Calculations on a chlorine interstitial (Clᵢ) in paraguanajuatite (Bi₂Se₃) with r2SCAN+rVV10 yield a Q_Bader(Cl), q = +1 of -0.58 e.
Calculations on a chlorine interstitial (Clᵢ) in ordered AlSb₀.₁₂₅As₀.₈₇₅ [F-43m, no. 216] (an ordered alloy) with r2SCAN yield a Q_Bader(Cl), q = +1 of -0.74 e and a Q_Bader(Cl), q = -1 of -1.04 e.